When an O atom (bonded to C and Si, and to Cu of the surface; one of 2 alike) of intact adsorbed Si(OMe)4 on bare Cu(111) surface (coverage 1.14 × 10¹⁴ cm⁻²) is calculated with RPBE ΔSCF on r2SCAN+rVV10 geometries (remark: not checked against measurements), the core-level O 1s binding-energy shift (relative to O bonded to C and Si in gaseous Si(OMe)4, after adding the adsorbate-free surface's work function) is -0.38 eV. We ran r2SCAN ΔSCF on HSE06 geometries on an O atom (bonded to 1 H at 0.98 Å, 1 Ga at 1.96 Å, 1 Zn at 1.97 Å and 1 In at 2.26 Å; bonded to the added H; 4.9 Å into the amorphous InGaZnO4 from the interface) at an O vacancy with added 2 H (charge +4; 5.5 Å into the amorphous InGaZnO4 from the interface) in a stack of amorphous HfO2 on amorphous InGaZnO4 (remark: atoms' shifts narrowly missed their lab check; one small model of the interface; includes a wider rearrangement of the stack; atoms move off their sites; the passivant doesn't stay bonded at the defect) and found that its O 1s core-level shift with respect to the mean binding energy in the interior of a-InGaZnO$_4$ without the defect is 1.96 eV. We ran LAK ΔSCF on r2SCAN geometries on the O atom (of those within 4 Å) whose 1s level changes most at an O vacancy holding two H (charge 0) in amorphous oxide of Ga and Zn in the atomic ratio 5:1 (remark: not checked against measurements; a learned potential made the glass; some sites include a lasting rearrangement of the glass) and found that its O 1s core-level shift (CLS) averaged over 8 sites and referenced to the mean O binding energy in the defect-free film is 0.09 eV, its lowest O 1s core-level shift among 8 sites, relative to the mean O 1s binding energy of the defect-free film is -0.63 eV, its highest of 8 site-resolved oxygen 1s binding-energy shifts, with the oxygen mean in the defect-free film taken as zero is 1.05 eV and its site-to-site variation (1σ) in the O 1s core-level shift across 8 sites is 0.57 eV. We ran PBEsol ΔSCF on r2SCAN+rVV10 geometries on an O atom (bonded to C, and to Hf of the surface; accepting an H bond from N) of intact adsorbed CO2 on aminated monoclinic HfO2(001), with 3.8 bridging NH2 and 3.8 bridging OH per nm² (coverage 0.95 per nm²) (remark: not checked against measurements; the surface is metastable, as it has a lower form; at best metastable, as a reacted form is lower) and found that its O 1s binding energy shift relative to O bonded to C in gas-phase CO$_2$ is -5.51 eV. When an O atom (bonded to 2 Si at 1.64 to 1.66 Å with an angle of 129°; 4.9 Å from the defect's centre; 1.0 Å into the amorphous SiO2 from the interface at the Si face (0001) of 4H-SiC) at a regular C-C bond with added 2 H (charge 0; 0.6 Å into the 4H-SiC from the interface at the Si face (0001) of 4H-SiC) in a stack of SiO$_2$ on 4H-SiC(0001) and (000-1) (model 4) is calculated with HSE06 ΔSCF (remark: atoms' shifts narrowly missed their lab check; one small model of the interface; the named bond stays whole, and another breaks), the O 1s core-level shift (CLS) referenced to the same atom in the defect-free cell is 0.00 eV. We ran r2SCAN ΔSCF on an O atom (neighbours Zn at 1.86 Å (which has 2 O), Zn at 2.01 Å (4 O), Zn at 2.01 Å (4 O), In at 2.15 Å (5 O); 3.23 Å from the defect) at interstitial H (charge -1; as H on metal; nearest metals Zn at 1.7 Å, Zn at 1.7 Å, Zn at 1.9 Å, Zn at 3.1 Å and Zn at 3.2 Å) in amorphous In-Zn oxide (In:Zn = 1:5) (remark: not checked against measurements; a learned potential made the glass; usually not the lowest form at this charge; without the cell's charged background, about 0.2 eV higher per unit of positive charge) and found that its O 1s core-level binding energy shift relative to the O average in the defect-free film is 0.50 eV. When an O atom (neighbours Ga at 1.93 Å (which has 4 O), Zn at 1.95 Å (4 O), Zn at 2.00 Å (4 O), Zn at 2.11 Å (5 O); 1.43 Å from the defect) at an O vacancy (charge +2; the missing O was bonded to 1 Ga and 3 Zn; nearest metals Ga at 1.8 Å, Zn at 2.2 Å, Zn at 2.3 Å, Zn at 2.3 Å and Zn at 3.1 Å) in amorphous oxide of Ga and Zn in the atomic ratio 1:2 is calculated with LAK ΔSCF on r2SCAN geometries (remark: not checked against measurements; a learned potential made the glass; without the cell's charged background, about 0.2 eV higher per unit of positive charge), the O 1s core-level binding energy shift relative to the O average in the defect-free film is 0.59 eV. When an O atom (bonded to 3 Hf at 1.98 to 2.18 Å; 5.1 Å from the defect's centre; 3.3 Å into the amorphous HfO2 from the interface) at a Se vacancy with added 2 F (charge -1; spin moment 1 μB; 1.3 Å into the monolayer WSe2 from the interface) in a stack of amorphous HfO$_2$/monolayer WSe$_2$ stack is calculated with HSE06 ΔSCF on HSE06+D3(BJ) geometries (remark: atoms' shifts narrowly missed their lab check; one small model of the interface; the mean of any spin-split line), the O 1s core-level shift with respect to the mean binding energy in the interior of a-HfO$_2$ without the defect is -0.13 eV. When a complex of a carbon atom occupying an oxygen lattice site and a silicon atom occupying a hafnium lattice site in HfZrO$_4$ (Pc, #7) (polar orthorhombic phase, Hf and Zr in alternate (001) planes, charge +2, on the O site with 2 Hf at 2.12 to 2.24 Å and 2 Zr at 2.15 to 2.26 Å, atom: O with 1 Si at 1.69 Å, 1 Zr at 2.19 Å and 1 Hf at 2.25 Å, 1.7 Å from the defect) is calculated with HSE06 ΔSCF on r2SCAN geometries (remark: such values missed their lab check), the ΔE$_B$(O 1s) relative to the same site in the perfect lattice is 0.87 eV and the O 1s core-level binding energy shift relative to the average over O sites in the perfect crystal is 0.63 eV. We ran HSE06 ΔSCF on r2SCAN geometries on an O atom (neighbours Zn at 1.87 Å (which has 4 O), Zn at 1.97 Å (4 O), Zn at 2.03 Å (4 O), In at 2.23 Å (5 O); 3.72 Å from the defect) at an O vacancy (charge +2; the missing O was bonded to 1 In and 3 Zn; nearest metals Zn at 2.0 Å, Zn at 2.0 Å, In at 2.4 Å, Zn at 2.5 Å and Zn at 2.9 Å) in amorphous mixed oxide of indium, gallium and zinc in the atomic proportions 1:3:6 (remark: not checked against measurements; a learned potential made the glass; without the cell's charged background, about 0.2 eV higher per unit of positive charge) and found that its O 1s core-level binding energy shift relative to the O average in the defect-free film is 0.10 eV. We ran r2SCAN ΔSCF on an O atom (neighbours In at 2.12 Å (which has 6 O), In at 2.19 Å (5 O), In at 2.23 Å (6 O), In at 2.23 Å (5 O); 2.9 Å from the defect) at an O vacancy holding one H (charge +1; as H on metal; the missing O was bonded to 3 In; nearest metals In at 2.0 Å, In at 2.0 Å, In at 2.2 Å, Zn at 3.3 Å and In at 3.6 Å) in amorphous oxide of In and Zn in the atomic ratio 5:1 (remark: not checked against measurements; a learned potential made the glass; without the cell's charged background, about 0.2 eV higher per unit of positive charge) and found that its O 1s core-level binding energy shift relative to the O average in the defect-free film is 0.23 eV. When an O atom (neighbours Ga at 1.92 Å (which has 5 O), In at 2.10 Å (5 O), In at 2.15 Å (6 O); 2.5 Å from the defect) at an O vacancy holding one H (charge -1; as H on metal; the missing O was bonded to 2 In and 1 Ga; nearest metals In at 2.0 Å, Ga at 2.2 Å, In at 2.3 Å, In at 3.4 Å and Ga at 3.6 Å) in amorphous In-Ga-Zn oxide (In:Ga:Zn = 3:1:1) is calculated with r2SCAN ΔSCF (remark: not checked against measurements; a learned potential made the glass; metals trap two of the electrons, and in HSE06 such forms are almost never as stable as charge +1; without the cell's charged background, about 0.2 eV higher per unit of positive charge), the O 1s core-level binding energy shift relative to the O average in the defect-free film is 0.39 eV. We ran PBEsol ΔSCF on HSE06 geometries on an O atom (bonded to 3 La at 2.31 to 2.36 Å; 3.9 Å from the defect's centre; 6.3 Å into the amorphous La2O3 from the interface) at an O vacancy (charge +2; 3.5 Å into the amorphous La2O3 from the interface) in a stack of amorphous La2O3 on amorphous HfO2 (remark: atoms' shifts narrowly missed their lab check; one small model of the interface; includes a wider rearrangement of the stack) and found that its O 1s core-level shift (CLS) referenced to the same atom in the defect-free cell is 0.22 eV, its initial-state contribution to the O 1s core-level shift relative to the same atom without the defect is 0.24 eV and its final-state term of ΔE$_B$(O 1s) relative to the same atom in the defect-free model is -0.02 eV. When an O atom (neighbours Ga at 1.83 Å (which has 5 O), Ga at 1.92 Å (5 O), Ga at 1.96 Å (5 O); 2.17 Å from the defect) at an O vacancy holding one H (charge +1; as H on metal; the missing O was bonded to 3 Ga; nearest metals Ga at 1.6 Å, Ga at 2.8 Å, Ga at 3.0 Å, Ga at 3.1 Å and Ga at 3.3 Å) in Ga$_2$O$_3$ with an amorphous structure is calculated with LAK ΔSCF on r2SCAN geometries (remark: not checked against measurements; a learned potential made the glass; without the cell's charged background, about 0.2 eV higher per unit of positive charge), the O 1s core-level binding energy shift relative to the O average in the defect-free film is 0.54 eV. We ran r2SCAN ΔSCF on r2SCAN+rVV10 geometries on an O atom (bonded to C, and to Ga of the surface) of intact adsorbed hexafluoroacetylacetone (enol) on clean GaN(10-10) (coverage 1.01 × 10¹⁴ cm⁻²) (remark: not checked against measurements; at best metastable, as a reacted form is lower) and found that its core-level O 1s binding-energy shift relative to O bonded to C in gaseous Hhfac is -1.74 eV, its initial-state part of the O 1s shift (relative to O bonded to C in gaseous Hhfac) is -0.14 eV and its final-state part of the O 1s core-level shift relative to O bonded to C in gas-phase Hhfac is -1.60 eV. When an O atom (bonded to 2 Hf at 1.91 to 1.97 Å with an angle of 122°; 2.3 Å from the defect's centre; 1.2 Å into the amorphous HfO2 from the interface) at an O vacancy (charge +2; 3.2 Å into the amorphous HfO2 from the interface) in a stack of amorphous HfO$_2$/monolayer WS$_2$ stack is calculated with HSE06 ΔSCF on HSE06+D3(BJ) geometries (remark: atoms' shifts narrowly missed their lab check; one small model of the interface), the O 1s core-level shift with respect to the mean binding energy in the interior of a-HfO$_2$ without the defect is -0.01 eV. We ran HSE06 ΔSCF on an O atom (bonded to 1 H at 1.00 Å and 2 In at 2.13 to 2.23 Å; bonded to the added H; 2.2 Å into the amorphous In3GaZn2O8 from the interface) at C on O's site with added H (charge +5; 0.7 Å into the amorphous In3GaZn2O8 from the interface) in a stack of amorphous Al$_2$O$_3$ on an amorphous In$_3$GaZn$_2$O$_8$ substrate (remark: atoms' shifts narrowly missed their lab check; one small model of the interface; includes a wider rearrangement of the stack; an unsure alignment; atoms move off their sites) and found that its O 1s core-level shift (CLS) referenced to the same atom in the defect-free cell is 0.94 eV. We ran HSE06 ΔSCF on an O atom (bonded to 3 Al at 1.80 to 2.06 Å; 5.1 Å from the defect's centre; 3.2 Å into the amorphous Al2O3 from the interface) at an O vacancy (charge 0; 1.2 Å into the amorphous Al2O3 from the interface) in a stack of amorphous Al$_2$O$_3$ on an amorphous InGa$_3$Zn$_2$O$_8$ substrate (remark: atoms' shifts narrowly missed their lab check; one small model of the interface; includes a wider rearrangement of the stack; atoms move off their sites) and found that its O 1s core-level shift with respect to the mean binding energy in the interior of a-Al$_2$O$_3$ without the defect is -0.03 eV. When an O atom (of a hydroxyl; neighbours Zn at 2.04 Å (which has 4 O), Zn at 2.07 Å (4 O), In at 2.36 Å (5 O); H at 0.966 Å; 0.97 Å from the defect) at an O vacancy holding two H (charge +2; as one H on metal and a hydroxyl; the missing O was bonded to 1 In, 1 Ga and 2 Zn; nearest metals Zn at 2.0 Å, Zn at 2.0 Å, In at 2.2 Å, Ga at 2.4 Å and Zn at 3.4 Å) in amorphous mixed oxide of indium, gallium and zinc in the atomic proportions 1:1:2 is calculated with LAK ΔSCF on r2SCAN geometries (remark: a learned potential made the glass; without the cell's charged background, about 0.2 eV higher per unit of positive charge), the O 1s core-level binding energy shift relative to the O average in the defect-free film is 2.04 eV. When an added O atom (bonded to 3 Ga at 1.90 to 1.92 Å; 1.2 Å into the GaN from the interface at the N face (000-1) of GaN) at an N dangling bond (backed by three Ga) with O in place of the N (charge 0; 1.2 Å into the GaN from the interface at the N face (000-1) of GaN) in a stack of Al$_2$SiO$_5$-covered GaN(0001) is calculated with HSE06 ΔSCF (remark: atoms' shifts narrowly missed their lab check; one small model of the interface; includes this model's interface dipole), the O 1s core-level shift with respect to the mean binding energy in the interior of a-Al$_2$SiO$_5$ without the defect is -0.44 eV. When an added O atom (bonded to 2 Si at 1.61 Å with an angle of 166°; 6.5 Å into the Si from the Si/SiO2 interface at the channel's upper face) at interstitial O (charge 0; 6.5 Å into the Si from the Si/SiO2 interface at the channel's upper face) in a stack of film of HfO$_2$ on SiO$_2$-covered Si(001) is calculated with HSE06 ΔSCF (remark: atoms' shifts narrowly missed their lab check; one small model of the interface; includes this model's interface dipole), the O 1s binding energy shift with respect to the average peak position within the amorphous SiO$_2$ on top of the channel without the defect is -1.59 eV. When an O atom (in C2H5O; bonded to C, and to Sn of the surface; accepting 2 H bonds from O) of the adsorbed product of the step OH* + EtOH → OEt* + H2O on hydroxylated rutile SnO2(110), with 4.7 terminal OH and 4.7 bridging OH per nm² (coverage 0.78 per nm²) is calculated with HSE06 ΔSCF on r2SCAN+rVV10 geometries (remark: not checked against measurements; the product may have lower forms), the ΔE$_B$ O 1s relative to gas-phase EtOH O bonded to H and C is -2.57 eV. We ran LAK ΔSCF on r2SCAN geometries on an O atom (neighbours Ga at 1.89 Å (which has 4 O), Ga at 1.97 Å (4 O), In at 2.23 Å (6 O), In at 2.43 Å (5 O); 3.97 Å from the defect) at an O vacancy (charge +2; the missing O was bonded to 2 In and 2 Ga; nearest metals Ga at 2.0 Å, Ga at 2.1 Å, In at 2.6 Å, In at 2.7 Å and In at 3.6 Å) in amorphous oxide of In and Ga in the atomic ratio 3:1 (remark: not checked against measurements; a learned potential made the glass; without the cell's charged background, about 0.2 eV higher per unit of positive charge) and found that its O 1s core-level binding energy shift relative to the O average in the defect-free film is 1.08 eV. When an O atom (of a hydroxyl; neighbours Ga at 1.84 Å (which has 4 O), In at 2.15 Å (6 O); H at 0.987 Å; 0.99 Å from the defect) at interstitial H (charge +1; as a hydroxyl; nearest metals Ga at 2.2 Å, Ga at 2.5 Å, In at 2.6 Å, Ga at 2.8 Å and Ga at 3.0 Å) in amorphous oxide of In and Ga in the atomic ratio 1:5 is calculated with HSE06 ΔSCF on r2SCAN geometries (remark: a learned potential made the glass; without the cell's charged background, about 0.2 eV higher per unit of positive charge), the O 1s core-level binding energy shift relative to the O average in the defect-free film is 1.42 eV. We ran HSE06 ΔSCF on an O atom (bonded to 1 N at 1.29 Å and 1 In at 2.21 Å with an angle of 122°; bonded to the added N; 4.1 Å into the amorphous InGaZnO4 from the interface) at an O vacancy with added N (charge +4; spin moment 1 μB; 3.4 Å into the amorphous InGaZnO4 from the interface) in a stack of amorphous Al$_2$O$_3$ on an amorphous InGaZnO$_4$ substrate (remark: atoms' shifts narrowly missed their lab check; one small model of the interface; the mean of any spin-split line; includes a wider rearrangement of the stack; an unsure alignment; atoms move off their sites; the defect has rebonded away from its first site) and found that its O 1s core-level shift (CLS) referenced to the same atom in the defect-free cell is 3.31 eV. We ran PBEsol ΔSCF on r2SCAN+rVV10 geometries on an O atom (bonded to S, and to Co of the surface) of intact adsorbed MeSO3H on bare Co(0001) surface (coverage 1.19 × 10¹⁴ cm⁻²) (remark: not checked against measurements; at best metastable, as a reacted form is lower) and found that its core-level O 1s binding-energy shift (relative to O bonded to S in gaseous MeSO3H, 1.43 Å from its heavy neighbour, after adding the adsorbate-free surface's work function) is -1.29 eV. We ran HSE06 ΔSCF on an O atom (bonded to 1 Si at 1.64 Å and 2 Hf at 2.15 to 2.27 Å; 2.6 Å from the defect's centre; 0.2 Å into the amorphous SiO2 from the interface) at interstitial H (charge -1; 0.5 Å into the amorphous SiO2 from the interface) in a stack of amorphous Hf$_{0.5}$Zr$_{0.5}$O$_2$ on an amorphous SiO$_2$ substrate (remark: atoms' shifts narrowly missed their lab check; one small model of the interface; includes a wider rearrangement of the stack) and found that its O 1s core-level shift (CLS) referenced to the same atom in the defect-free cell is 0.65 eV. We ran r2SCAN ΔSCF on HSE06 geometries on an O atom (bonded to 2 Si at 1.66 Å with an angle of 162°; 3.0 Å from the defect's centre; 2.7 Å into the amorphous SiO2 from the SiO2/HfO2 interface nearest the channel's lower face) at a Si dangling bond (backed by two Ge and one Si) with added OH (charge 0; 0.3 Å into the amorphous SiO2 from the Si0.75Ge0.25/SiO2 interface at the channel's lower face) in a stack of HfO$_2$/SiO$_2$ on strained Si$_{0.75}$Ge$_{0.25}$(001) with the in-plane lattice constant of Si (remark: atoms' shifts narrowly missed their lab check; one small model of the interface; the alloy is an ordered stand-in) and found that its O 1s binding energy shift with respect to the average peak position within the amorphous SiO$_2$ on top of the channel without the defect is 0.34 eV. When an O atom (bonded to 2 Si at 1.65 to 1.66 Å with an angle of 142°; 3.0 Å from the defect's centre; 0.1 Å into the Si from the Si/SiO2 interface at the channel's upper face) at interstitial H (charge 0; spin moment 1 μB; 1.3 Å into the amorphous SiO2 from the Si/SiO2 interface at the channel's upper face) in a stack of ZrO2/SiO2 on Si(001) is calculated with PBEsol ΔSCF on HSE06 geometries (remark: atoms' shifts narrowly missed their lab check; one small model of the interface; the mean of any spin-split line), the O 1s core-level shift (CLS) referenced to the same atom in the defect-free cell is -0.02 eV. When an O atom (neighbours Zn at 1.99 Å (which has 4 O), Zn at 2.02 Å (3 O), In at 2.08 Å (4 O), Zn at 2.20 Å (4 O); 2.52 Å from the defect) at an O vacancy holding one H (charge +1; as H on metal; the missing O was bonded to 1 In and 3 Zn; nearest metals Zn at 1.7 Å, In at 1.9 Å, Zn at 2.2 Å, Zn at 2.7 Å and In at 3.3 Å) in amorphous oxide of In and Zn in the atomic ratio 1:2 is calculated with r2SCAN ΔSCF (remark: not checked against measurements; a learned potential made the glass; without the cell's charged background, about 0.2 eV higher per unit of positive charge), the O 1s core-level binding energy shift relative to the O average in the defect-free film is 0.34 eV. We ran PBEsol ΔSCF on HSE06 geometries on an O atom (bonded to 1 H at 0.96 Å and 3 Hf at 2.12 to 2.73 Å; bonded to the added H; 1.6 Å into the amorphous HfO2 from the interface) at interstitial H (charge +1; 0.7 Å into the amorphous HfO2 from the interface) in a stack of amorphous HfO2 on amorphous In3GaZn2O8 (remark: atoms' shifts narrowly missed their lab check; one small model of the interface) and found that its O 1s core-level shift (CLS) referenced to the same atom in the defect-free cell is 2.15 eV, its initial-state contribution to the O 1s core-level shift relative to the same atom without the defect is 1.38 eV and its final-state term of ΔE$_B$(O 1s) relative to the same atom in the defect-free model is 0.77 eV. When an O atom (bonded to 1 H at 0.98 Å, 2 Zn at 1.96 to 2.05 Å and 1 Hf at 2.31 Å; bonded to the added H; 0.8 Å into the amorphous InGaZn4O7 from the interface) at an O vacancy with added 2 H (charge +4; 0.5 Å into the amorphous InGaZn4O7 from the interface) in a stack of amorphous HfO$_2$ on an amorphous InGaZn$_4$O$_7$ substrate is calculated with PBEsol ΔSCF on HSE06 geometries (remark: atoms' shifts narrowly missed their lab check; one small model of the interface; includes a wider rearrangement of the stack; an unsure alignment; atoms move off their sites; the passivant doesn't stay bonded at the defect; the defect has rebonded away from its first site), the O 1s core-level shift (CLS) referenced to the same atom in the defect-free cell is 2.27 eV, the initial-state contribution to the O 1s core-level shift relative to the same atom without the defect is 1.68 eV and the final-state term of ΔE$_B$(O 1s) relative to the same atom in the defect-free model is 0.59 eV.